Ru3NiAl6 in Amm2, neutral Al vacancy (site 1 of 6), 30-atom cell
functional: r²SCAN
average outward relaxation of the first-neighbor shell around the defect: -0.011 Å
largest displacement magnitude among host-lattice atoms: 0.158 Å

RbAu2PSe4 in I222, (001) surface, 13.1 Å film
functional: HISS
electron affinity (EA): 3.2 eV

Hf2RhAu3 in P4mm
functional: TM
remark: doubtful: it includes the strain energy of another functional's geometry
E$_{form}$: -0.6 eV atom⁻¹

In4P3As in Pm, Zn substituting for In (site 1 of 8), 1 in 16
functional: HSE06
computed largest E$_g$ near the Fermi energy: 1.008 eV
computed HOMO-LUMO gap: 0.000 eV

tetragonal intermetallic Ca$_2$Pd$_9$Bi in P4/mmm, No. 123, neutral Pd vacancy ($\mathrm{V_{Pd}}$) (site 2 of 4), vs. pure elements, 24 atoms/cell
functional: PET-OMAD-S (machine-learned potential)
defect formation energy: 0.8 eV

TiSnSe4 in C2/m, sheet, 2 layers
functional: HSE12
density of electronic states g(E) within roughly 0.2 eV on either side of the Fermi level: 0.151 states/eV per atom

monoclinic palladium tin sulfide PdSnS$_4$ in P2/m, No. 10, 2D sheet, 2L
functional: r2SCAN+D3(BJ)
electron affinity (EA): 5.5 eV

orthorhombic intermetallic WMo$_2$Ru$_5$ in Fmm2, No. 42, neutral B interstitial ($\mathrm{B_{i}}$), vs. pure elements, 32 atoms/cell
functional: SevenNet-0 (machine-learned potential)
defect formation energy: -0.3 eV

tetragonal platinum palladium arsenide PtPd$_5$As in P4/mmm, No. 123, Ga-on-As substitution ($\mathrm{Ga_{As}}$), 1 out of 4
functional: HSE06
density of electronic states g(E) within roughly 0.4 eV on either side of the Fermi level: 0.423 states/eV per atom

orthorhombic SrScAgSeTe$_2$ in Cmcm, No. 63, (110) surface plane, 8.1 Å thick film
functional: HSE06
mean nearest-neighbour distance: 2.760 Å
slab thickness between the outermost nuclei: 8.158 Å
shortest nearest-neighbor distance: 2.597 Å

monoclinic Ga$_3$Al$_3$N$_2$P$_4$ in Pm, No. 6, neutral Al vacancy ($\mathrm{V_{Al}}$) (site 1 of 3), 24-atom simulation cell
functional: r²SCAN
remark: doubtful: the moment doesn't fit the electron count, so bands are partly filled on this k-mesh
total magnetic moment per cell: 1.89 Bohr magnetons
largest single-site spin moment (m$_{max}$): 0.235 Bohr magnetons

trigonal rubidium cadmium iridium chloride RbCdIrCl$_6$ in P312, No. 149
functional: r2SCAN+rVV10
remark: doubtful
hole eff. mass (directional harmonic avg.): 2.739 mₑ

monoclinic HfS$_2$Cl$_2$ in C2/m, No. 12, 2D sheet, number of layers: 1
functional: r2SCAN+D3(BJ)
cleavage energy E$_{cl}$: 0.2 J/m²

NpSeO5 in P21/m, sheet, 2 layers
functional: HSE06+D3(BJ)
remark: doubtful: the result may owe much to the strain of another method's geometry
electron affinity (EA): 4.6 eV

cubic potassium tantalum oxide, Cr-on-Ta substitution ($\mathrm{Cr_{Ta}}$), 25% Cr doping
functional: PBEsol+U
total magnetic moment per cell: 1 Bohr magnetons
largest single-site spin moment (m$_{max}$): 1.125 Bohr magnetons

tetragonal barium magnesium germanide BaMgGe in P4/nmm, No. 129
functional: r²SCAN
lattice constant a: 4.675 Å
lattice parameter c: 7.894 Å
density: 4.509 g/cc
mean nearest-neighbour distance: 3.051 Å
mean separation ⟨d⟩ between germanium and its 4 closest neighbors: 2.843 Å
lab value: a = 4.64, c = 7.92 Å (anti-PbFCl type), density 4.56 g/cm³ (anti-PbFCl type, from cell volume, X-ray)

cubic SnPo in F-43m, No. 216
functional: r²SCAN
lattice constant a: 7.286 Å
density: 5.627 g/cc
mean nearest-neighbour distance: 3.155 Å
shortest nearest-neighbor distance: 3.155 Å

tetragonal magnesium acetylide (MgC$_2$) in P4$_2$/mnm, No. 136
functional: r²SCAN
lattice constant a: 3.936 Å
lattice parameter c: 4.934 Å
lab value: a = 3.92, c = 5.02 Å (tetragonal)

BiSb$_3$S$_3$Te$_3$, Mg-on-Bi substitution ($\mathrm{Mg_{Bi}}$) in a sheet, 1 out of 4
functional: PBEsol
remark: doubtful
WF: 5.3 eV

monoclinic Cu$_2$GeSTe$_2$ in Cm, No. 8, neutral Cu antisite on the Ge site ($\mathrm{Cu_{Ge}}$), vs. pure elements, 30 atoms/cell
functional: r2SCAN+SOC
remark: doubtful: it includes the strain energy of another functional's geometry
defect formation energy: 0.1 eV

SnTiO3 in P21/m, (010) surface, 7.5 Å film
functional: PBEsol+U
electron affinity (EA): 3.0 eV

CsSbF4 in C2, (100) surface, 7.5 Å film
functional: SevenNet-0+D3(BJ) (machine-learned potential)
surface energy per unit area: 0.2 J/m²

tetragonal intermetallic La$_{12}$InSn$_3$ in P4/mmm, No. 123, Ga-on-Sn substitution ($\mathrm{Ga_{Sn}}$) (site 1 of 2), 1 out of 6
functional: r²SCAN
lattice constant a: 5.043 Å
lattice parameter c: 20.14 Å
⟨d$_{NN}$⟩ (dopant site, 12-fold coordination): 3.523 Å
relative change in mean atomic volume: -0.733 %

monoclinic hafnium platinum sulfide HfPt$_3$S$_8$ in C2/m, No. 12, 2D sheet, 2L
functional: HSE06+D3
mean nearest-neighbour distance: 2.382 Å
thickness d from the bottommost to the topmost atom: 8.729 Å
mean interlayer distance: 5.779 Å